First-principles data

compound & space group & system & functional & D(E) averaged from about 0.2 eV below to about 0.2 eV above E_F [states/eV per atom] \\
\hline
Ta2NbW2Mo4 & C2/m & (100) surface, 19.3 Å film & DFT (PBEsol) & 0.624 \\